DFT results

r2SCAN on HSE06 geometries run on wurtzite aluminum nitride, S_N-Ti_Al complex, charge +1, spin 1/2, about Cs symmetry, nucleus: N with 3 Al at 1.88 to 1.91 Å and 1 Ti at 1.91 Å, 1.91 Å from the atom with the most spin (remark: in a test radical the isotropic part was over 25% off the all-electron value) finished: isotropic ¹⁴N hfcc = -3.40 MHz, ¹⁴N dipolar HFCC A_dip (A∥ = A_iso + 2A_dip) = 0.15 MHz
hybrid DFT (HSE06) run on wurtzite gallium nitride [P63mc, No. 186], Ca_Ga-Si_Ga complex, charge +1, spin 1/2, about C1 symmetry, nucleus: N with 4 Ga at 1.93 to 1.96 Å, 2.89 Å from the atom with the most spin finished: isotropic ¹⁴N hfcc = 4.10 MHz, ¹⁴N dipolar HFCC A_dip (A∥ = A_iso + 2A_dip) = 3.45 MHz, e²Qq/h (¹⁴N) = 0.25 MHz, EFG asymmetry parameter η = 0.44, net unpaired spin inside the atomic Voronoi polyhedron = 0.061 electrons, s-projected spin magnetization within the atom's PAW sphere = 0.002 electrons
DD-PBE0 on HSE06 geometries run on h-boron nitride [P63/mmc, No. 194], Mg_B-Mg_B complex, at the measured lattice, charge -1, spin 1/2, about C1 symmetry, nucleus: N with 2 B at 1.40 Å and 1 Mg at 1.94 Å, 2.73 Å from the atom with the most spin (remark: this charge is never the stable one) finished: isotropic ¹⁴N hfcc = 13.7 MHz, ¹⁴N dipolar HFCC A_dip (A∥ = A_iso + 2A_dip) = 2.83 MHz, e²Qq/h (¹⁴N) = -2.48 MHz, net unpaired spin inside the atomic Voronoi polyhedron = 0.049 electrons
hybrid DFT (HSE06) run on beta-silicon nitride, Mg_Si-Ti_Si complex, charge -1, spin 1/2, about C1 symmetry, nucleus: N with 3 Si at 1.73 to 1.77 Å, 2.85 Å from the atom with the most spin finished: isotropic ¹⁴N hfcc = 5.80 MHz, ¹⁴N dipolar HFCC A_dip (A∥ = A_iso + 2A_dip) = 4.71 MHz, e²Qq/h (¹⁴N) = -1.52 MHz, EFG asymmetry parameter η = 0.10, net unpaired spin inside the atomic Voronoi polyhedron = 0.081 electrons, s-projected spin magnetization within the atom's PAW sphere = 0.003 electrons